| Crystal | Symmetry | System | Functional | Remark | Result |
|---|---|---|---|---|---|
| MoTaN | P4/nmm | - | optB88-vdW | - | electronic DOS in a window of about ±0.2 eV centered on the Fermi energy 0.276 states/eV per atom |
| RuHf2Si2 | P4/mbm | (100) facet, 9.4 Å thick film | r²SCAN | - | electronic DOS in a window of about ±0.2 eV centered on the Fermi energy 0.587 states/eV per atom |
| BiPtCe | F-43m | - | r²SCAN | - | electronic DOS in a window of about ±0.2 eV centered on the Fermi energy 0.297 states/eV per atom; average band velocity magnitude at E_F 0.818 10⁵ m/s; spin polarization near E_F 96.91 %; maximum local spin moment 0.936 Bohr magnetons |
| Mg4Au3In | R-3m | (10-10) surface, 6.8 Å film | HISS | doubtful: the cells may differ in a second way, such as a distortion that only some of them made, so their differences needn't come from the stated change | electronic DOS in a window of about ±0.2 eV centered on the Fermi energy 0.305 states/eV per atom |
| Sn3Au2 | R-3c | (10-11) facet, 5.9 Å thick film | HSE06 | - | electronic DOS in a window of about ±0.2 eV centered on the Fermi energy 0.394 states/eV per atom |
| Al2CuNiRu | I4mm | (100) facet, 7.4 Å thick film | LDA (VWN) | - | electronic DOS in a window of about ±0.2 eV centered on the Fermi energy 0.594 states/eV per atom |
| CoRu5Nb4 | C2/m | (110) facet, 11.9 Å thick film | r²SCAN | - | electronic DOS in a window of about ±0.2 eV centered on the Fermi energy 0.746 states/eV per atom |
| PdMoHf4 | P4/mmm | - | OFR2 | - | electronic DOS in a window of about ±0.2 eV centered on the Fermi energy 1.286 states/eV per atom |
| Au7CuAl2 | I4/mmm | (100) surface, 4.1 Å film | HSE06 | - | electronic DOS in a window of about ±0.2 eV centered on the Fermi energy 0.274 states/eV per atom |
| Zr2AuC | Cmcm | (100) surface, 8.1 Å film | HSE06 | - | electronic DOS in a window of about ±0.2 eV centered on the Fermi energy 0.487 states/eV per atom |
| Fe2LaSi | R-3m | (11-20) facet, 4.0 Å thick film | PBEsol | - | electronic DOS in a window of about ±0.2 eV centered on the Fermi energy 1.086 states/eV per atom; spin polarization near E_F -15.50 %; maximum local spin moment 1.839 Bohr magnetons |
| Ga2Zn7Sc3 | C2/m | (100) facet, 4.2 Å thick film | HSE06 | doubtful | electronic DOS in a window of about ±0.2 eV centered on the Fermi energy 0.438 states/eV per atom |
| Pt3RuY4 | P4/mmm | (110) facet, 7.3 Å thick film | r²SCAN | doubtful | electronic DOS in a window of about ±0.2 eV centered on the Fermi energy 0.758 states/eV per atom |
| Zn3Au3Ca | - | (0001)-oriented slab, around 10 Å in thickness, indices relative to the ordered structure's axes, outermost Ca exchanged for La | r²SCAN | doubtful | electronic DOS in a window of about ±0.2 eV centered on the Fermi energy 0.326 states/eV per atom |
| ScAuAg | I4mm | (110) surface, 9.9 Å film | HSE06 | - | electronic DOS in a window of about ±0.2 eV centered on the Fermi energy 0.478 states/eV per atom |
| YLaPS | R3m | - | HSE06 | - | electronic DOS in a window of about ±0.2 eV centered on the Fermi energy 0.292 states/eV per atom; average band velocity magnitude at E_F 8.042 10⁵ m/s |
| Pd5Sc4Y | P4/mmm | (101) facet, 13.0 Å thick film | SOGGA | - | electronic DOS in a window of about ±0.2 eV centered on the Fermi energy 0.657 states/eV per atom |
| Ga2MoNb2 | P4/mbm | (100) facet, 6.7 Å thick film | HSE06 | - | electronic DOS in a window of about ±0.2 eV centered on the Fermi energy 0.600 states/eV per atom |
| Zr3GaO | Cmcm | (100) surface, 3.5 Å film | r²SCAN | - | electronic DOS in a window of about ±0.2 eV centered on the Fermi energy 1.064 states/eV per atom |
| Ge4C | R-3m | - | HSE06 | - | electronic DOS in a window of about ±0.2 eV centered on the Fermi energy 0.049 states/eV per atom |
| Ni3Ge4 | C2/m | (001) facet, 9.3 Å thick film | HSE06 | - | electronic DOS in a window of about ±0.2 eV centered on the Fermi energy 0.378 states/eV per atom |
| RuPt | R-3m | (10-11) surface, 4.7 Å film | HSE06 | - | electronic DOS in a window of about ±0.2 eV centered on the Fermi energy 0.794 states/eV per atom |
| RhNb | Pmma | (001) facet, 9.6 Å thick film | r²SCAN | doubtful | electronic DOS in a window of about ±0.2 eV centered on the Fermi energy 0.910 states/eV per atom |
| WTaO4 | Pmn21 | (100) facet, 6.9 Å thick film | PBEsol | doubtful: the cell isn't fully relaxed | electronic DOS in a window of about ±0.2 eV centered on the Fermi energy 0.184 states/eV per atom |
| SnAg5 | C2/m | - | HISS | - | electronic DOS in a window of about ±0.2 eV centered on the Fermi energy 0.202 states/eV per atom |
| CuNi3Sn2Sb | Cm | (010) surface, 6.0 Å film | BEEF-vdW | - | electronic DOS in a window of about ±0.2 eV centered on the Fermi energy 0.619 states/eV per atom |
| V2Nb4C3 | P31m | (10-10) facet, 9.1 Å thick film | HISS | - | electronic DOS in a window of about ±0.2 eV centered on the Fermi energy 0.354 states/eV per atom |
| RuY6Sb2 | P-62m | - | HSE06 | - | electronic DOS in a window of about ±0.2 eV centered on the Fermi energy 0.802 states/eV per atom |
| MgLaCuZn | F-43m | (110) surface, 7.3 Å film | r²SCAN | - | electronic DOS in a window of about ±0.2 eV centered on the Fermi energy 0.814 states/eV per atom |
| IrRh2Zn | I-4m2 | (100) surface, 5.7 Å film | HSE06 | - | electronic DOS in a window of about ±0.2 eV centered on the Fermi energy 0.658 states/eV per atom |
| Al3Cu4Ag | P3m1 | (11-20) facet, 4.1 Å thick film | PBEsol | - | electronic DOS in a window of about ±0.2 eV centered on the Fermi energy 0.436 states/eV per atom |
| CoFe2 | P-6m2 | (11-20) facet, 3.6 Å thick film | HSEsol | doubtful: the cells may differ in a second way, such as a distortion that only some of them made, so their differences needn't come from the stated change | electronic DOS in a window of about ±0.2 eV centered on the Fermi energy 0.324 states/eV per atom; spin polarization near E_F -20.26 % |